First-principles data

Formula, Symmetry, System, Theory, Ionization potential [eV]
ordered Hf0.5Ti0.5O2(100) slab, Cmmm, "O-terminated, with HfTiO2 beneath, from the bulk band edges", HSE06, 8.70
yttrium oxyorthogermanate(001) slab, C2/c, "Y-terminated, with O beneath, from the bulk band edges", r2SCAN, 6.10
fergusonite lanthanum niobate(11-1) slab, C2/c, "O-terminated, with La beneath, from the bulk band edges", r2SCAN, 5.53
InNi2SbZr2(001) slab, I-42d, "terminated by 2 Ni, with Zr2InSb beneath, from the bulk band edges", HSE06, 4.36